| crystal | space group | system | functional | remark | phonon heat conductivity at a temperature of 200 K [W m-1 K-1] | phonon heat conductivity at a temperature of 400 K [W m-1 K-1] | phonon heat conductivity at a temperature of 600 K [W m-1 K-1] |
|---|---|---|---|---|---|---|---|
| 4H-SiC | P6₃mc | Sb substituting for C, 4H structure, h site of the C sublattice, defect charge +1, 1 × 10^20 defects per cm³, scattering by free carriers omitted, mean over directions | r²SCAN + T-matrix and Boltzmann transport | this method missed its lab check on dopants that give free carriers; the defect's scattering is probably a little low | 216 | 114 | 81.2 |
| rutile GeO2 | P42/mnm | Sb on Ge's site, charge +1, no free-carrier scattering, 1e20 defects/cm³, averaged over directions | r²SCAN + T-matrix and Boltzmann transport | this method missed its lab check on dopants that give free carriers; the defect's scattering is probably a little low | 81.5 | 34.5 | 22.0 |
| zinc-blende GaAs | F-43m | Sn on As's site, charge -1, no free-carrier scattering, 1e20 defects/cm³ | HSE06 (partly with r²SCAN force constants) + T-matrix and Boltzmann transport | the same calculation in r2SCAN missed its lab check on dopants that give free carriers; the defect's scattering is probably a little low | 49.1 | 25.6 | 17.2 |
| wurtzite GaN | - | Fe substituting for Ga, orientation-averaged, defect charge +1, spin moment 4 μ_B, concentration 1·10²⁰ cm⁻³, neglecting scattering by free electrons and holes | PBEsol (partly with r²SCAN force constants) + T-matrix and Boltzmann transport | the same calculation in r2SCAN missed its lab check on dopants that give free carriers; the defect's scattering is probably a little low; leaves out scattering by the defect's spin or reorientation; from a small supercell, whose images affect the defect strongly; sensitive to a small gap between the defect's levels | 155 | 88.4 | 63.5 |
| cubic InP | F4̄3m | Mg substituting for In, charge state -1, free-carrier scattering neglected, defect concentration 1 × 10²⁰ cm⁻³ | HSE06 (partly with r²SCAN force constants) + T-matrix and Boltzmann transport | the same calculation in r2SCAN missed its lab check on dopants that give free carriers; the defect's scattering is probably a little low; the change in the bonds probably reaches beyond the atoms calculated | 48.2 | 27.2 | 18.7 |
| monoclinic Ga₂O₃ | - | Mg substituting for Ga, octahedral Ga site, -1 charge state, free-carrier scattering neglected, defect concentration 1×10²⁰ cm⁻³, directionally averaged | r²SCAN + T-matrix and Boltzmann transport | this method missed its lab check on dopants that give free carriers; the defect's scattering is probably a little low | 29.6 | 13.0 | 8.41 |
| beta-Si3N4 | P63/m | vacancy on Si's site, charge -4, no free-carrier scattering, 1e20 defects/cm³, averaged over directions | HSE06 (partly with r²SCAN force constants) + T-matrix and Boltzmann transport | the same calculation in r2SCAN missed its lab check on dopants that give free carriers; the defect's scattering is probably a little low; this method makes the pure crystal's conductivity far too high; a lower structure may have been missed; this charge state may not be the stable one | 119 | 64.9 | 47.0 |
| c-BAs | - | interstitial Ni atom, defect conc. 1E20/cm³, charge 0 | PBEsol (partly with r²SCAN force constants) + T-matrix and Boltzmann transport | the same calculation in r2SCAN missed its lab check | 244 | 183 | 144 |
| 2H-AlN | - | H substituting for N, defects of charge +2 at 1×10²⁰ cm⁻³, no scattering by free electrons or holes, mean over crystal directions | HSE06 (partly with r²SCAN force constants) + T-matrix and Boltzmann transport | the same calculation in r2SCAN missed its lab check on dopants that give free carriers; the defect's scattering is probably a little low | 255 | 123 | 85.3 |
| cubic diamond (C) | - | substitutional B dopant, charge state -1, free-carrier scattering neglected, defect concentration 1 × 10²⁰ cm⁻³ | HSE06 (partly with r²SCAN force constants) + T-matrix and Boltzmann transport | the same calculation in r2SCAN missed its lab check on dopants that give free carriers | 4960 | 1570 | 1010 |
| sapphire (Al₂O₃) | - | Zr substituting for Al, defects of charge +1 at 1×10²⁰ cm⁻³, no scattering by free electrons or holes, mean over crystal directions | HSE06 (partly with r²SCAN force constants) + T-matrix and Boltzmann transport | the same calculation in r2SCAN missed its lab check on dopants that give free carriers; the defect's scattering is probably a little low | 44.8 | 20.6 | 14.1 |
| zinc indium gallium oxide ZnInGaO₄ | R3m | Sc substituting for Zn, ordered structure, charge state +1, phonon-carrier scattering neglected, defect concentration 1×10²⁰ cm⁻³, directionally averaged | r²SCAN + T-matrix and Boltzmann transport | this method missed its lab check on dopants that give free carriers; the defect's scattering is probably a little low; the real, disordered material conducts heat much less well | 40.6 | 16.6 | 10.6 |